Computed values

Crystal & System & Functional & Remark & Result \\
\hline
pristine W(110) & reaction HfCp2Me2 → Hf(C5H5)2Me* + Me* (HfCp2Me2 = bis(cyclopentadienyl)dimethylhafnium) at a full inhibitor layer of aniline (bound by aniline → C6H6N* + ½ H2; 2.7 per nm²), less one molecule per cell,, 1.48 nm² cell, gas at 10 Pa & transition-state theory on r²SCAN+rVV10 & not checked against measurements; a lower path may exist; with estimated vibrations & Arrhenius activation energy of the reaction from the adsorbed state at 250 °C 0.76 eV; base-10 logarithm of the Arrhenius A factor for reaction from the adsorbed precursor state in s⁻¹ at 250 °C 10.0; lg(k/s⁻¹) for the reaction starting from the adsorbed state, 250 °C 2.6; log10(k_−1/s⁻¹) for the reverse step at 250 °C 4.8; log10 of the forward turnover frequency in s⁻¹ at 250 °C, neglecting the reverse reaction -1.6 \\
amorphous HfO2 surface with an OH density of 6.7 nm⁻² & reaction Hf(NO3)4 → Hf(NO3)3* + NO3* at a full inhibitor layer of acetic acid (bound by AcOH + OH* → C2H3O2* + H2O; 6.7 per nm²), less one molecule per cell,, 1.19 nm² cell & optB88-vdW//r²SCAN+rVV10 & not checked against measurements; one patch of a glass that a learned potential made & reaction energy before product desorption, relative to the separated reactants -0.53 eV \\
amorphous SiO2 surface with an OH density of 4.1 nm⁻² & reaction O-H* + Al(iBu)3 → O-Al(iBu)2* + isobutane (Al(iBu)3 = triisobutylaluminium) at a full inhibitor layer of (dimethylamino)trimethylsilane (bound by SiMe3(NMe2) + H* → SiC3H9* + C2H7N; 2.8 per nm²), 1.45 nm² cell & ωB97M-V//r²SCAN+rVV10 & not checked against measurements; one patch of a glass that a learned potential made; the slab has a lower form & apparent barrier (transition state vs. separated reactants) 0.87 eV; activation barrier relative to the adsorbed state 1.70 eV; inhibitor-induced shift in transition-state energy (inhibited minus uninhibited surface, each at its best site) 1.81 eV; reaction energy before product desorption, relative to the separated reactants -2.14 eV; reaction energy from the separated reactants to the separated products -1.68 eV \\
clean TiN(100) & reaction [C2H5O]* + Ru(chd)(CO)3 → [C2H5O]Ru(chd)(CO)2* + CO (Ru(chd)(CO)3 = tricarbonyl(1,3-cyclohexadiene)ruthenium) at a full inhibitor layer of ethanol (bound by EtOH → C2H5O* + ½ H2; 6.7 per nm²), less one molecule per cell,, 1.78 nm² cell & r²SCAN+rVV10 & not checked against measurements; from a constrained structure, not a true saddle & apparent barrier (transition state vs. separated reactants) 2.94 eV; activation barrier relative to the adsorbed state 3.65 eV \\
Si(100)-(2×1), with one NH2 and one H on each dimer, and every NH2 on the same side of the row & reaction N-H* + MoO2Cl2 → N-MoOCl2(OH)* at a full inhibitor layer of butanethiol (bound by BuSH + NH2* → C4H9S* + NH3; 3.4 per nm²), less one molecule per cell,, 1.18 nm² cell & r²SCAN+rVV10 & not checked against measurements & apparent barrier (transition state vs. separated reactants) 0.56 eV; activation barrier relative to the adsorbed state 1.74 eV; inhibitor-induced shift in transition-state energy (inhibited minus uninhibited surface, each at its best site) 1.28 eV; reaction energy before product desorption, relative to the separated reactants -0.56 eV \\
Mo(110) surface covered by half a monolayer of oxygen on triply coordinated sites in a (2×1) pattern & reaction Hf(NMe2)4 → C8H23HfN4* + H* (by C-H scission, on the surface's metal atoms; Hf(NMe2)4 = tetrakis(dimethylamido)hafnium) at a full inhibitor layer of butanethiol (bound by BuSH → C4H9S* + ½ H2; 5.0 per nm²), 1.82 nm² cell & r²SCAN+rVV10 & an unconfirmed saddle; its electronic state is in doubt & d(C–H) of the reacting pair at the TS 2.25 angstrom; d(H–Mo) of the reacting pair at the TS 1.77 angstrom; d(C–Mo) of the reacting pair at the TS 3.59 angstrom \\
Si0.5Ge0.5(100)-(2×1), with one H on each dimer atom & reaction Ge-H* + MoCl5 → Ge-Cl* + MoHCl4, 1.22 nm² cell, gas at 10 Pa & transition-state theory on HSE06-D3(BJ)//r²SCAN+rVV10 & r2SCAN+rVV10 missed its lab check on sticking probabilities; one random arrangement of the alloy; with estimated vibrations & lg(k/s⁻¹) for the reaction starting from the adsorbed state, 250 °C 6.2 \\
bare Ru(0001) & reaction RuO4 → RuO3* + O* at a full inhibitor layer of butyltrihydroxysilane (bound by Si(nBu)(OH)3 → SiC4H11O3* + ½ H2; 5.1 per nm²), less one molecule per cell,, 1.57 nm² cell & optB88-vdW//r²SCAN+rVV10 & not checked against measurements; the reference layer relaxed to a lower form & reaction energy before product desorption, relative to the separated reactants -3.43 eV \\
pristine Cu(110) & reaction Hf(NMe2)4 → Hf(NMe2)3* + NMe2* (Hf(NMe2)4 = tetrakis(dimethylamido)hafnium) at a full inhibitor layer of aniline (bound by aniline → C6H6N* + ½ H2; 3.7 per nm²), 1.08 nm² cell & r²SCAN+rVV10 & an unconfirmed saddle & d(Hf–N) of the reacting pair at the TS 3.02 angstrom; d(N–Cu) of the reacting pair at the TS 2.12 angstrom \\
a-Ta2O5 (4.7 OH/nm²) bearing O-MoO2Br* from O-H* + MoO2Br2 → O-MoO2Br* + HBr & reaction MoO2Br* + H2 → MoHO2* + HBr, 1.27 nm² cell & r²SCAN+rVV10 & not checked against measurements; one patch of a glass that a learned potential made; the adsorbed and transition states count from slightly different forms of the surface; the precursor's own reaction is doubtful; the slab has a lower form & activation barrier relative to the adsorbed state 1.53 eV \\